Simulation summary

LDA+U gives rutile vanadium dioxide (↑↓↑↓ spin stacking of (110) planes) a magnetic moment of 0.0 μB/atom.

DFT-HSE06 predicts that Y2MnSe4 [Fd-3m, no. 227] (in the Y2ZnSe4 lattice) has a magnetic moment of 0.7 μB/atom.

DFT (LDA) predicts that Ni3Co3Al2 [P-6m2, no. 187] (in the Ir3Co3Al2 lattice) has a magnetic moment of 0.5 μB/atom.

DFT-PBEsol gives CoCuAl [P3m1, no. 156] a magnetic moment of 0.3 μB/atom.